We ran r2SCAN meta-GGA on CuPdTe4 [P2/m] and found that its DOS near EF (about ±0.4 eV) is 0.507 states/eV per atom.

We ran GGA-PBEsol on a hafnium atom occupying a niobium lattice site in A15 RhNb3 (1-in-24 replacement) and found that its energy of substitution is -0.22 eV.

When SnPd6Ca2 [P-3m1] is calculated with GGA-PBEsol, the E_f is -0.57 eV atom⁻¹.

When MnCrVGe [F-43m] is calculated with GGA-PBEsol (remark: doubtful), the DOS near EF (about ±0.2 eV) is 0.808 states/eV per atom, the ⟨vF⟩ is 2.022 10⁵ m/s, the near-EF spin polarization is -69.04 %, the GH is 93.63 GPa, the VRH-averaged elastic modulus E is 246.3 GPa and the elastic stiffness constant C11 is 303.7 GPa.